DFT-r2SCAN predicts that P substituting for Al at the coincidence interface of Al₃Sc(111) with Si-terminated 3C-SiC(111) (interfacial solute density of one atom per 1.16 nm², 4:13 surface cells in coincidence at 13.9°, SiC side strained by 4.1% and 4.1%) (remark: not checked against measurements; an idealized interface, with no sites tried inside the SiC; the conductor would break within itself first) has a free-surface segregation energy from a substitutional site in bulk Al3Sc (negative if bound) (solute on the Al3Sc fracture surface) of -1.24 eV.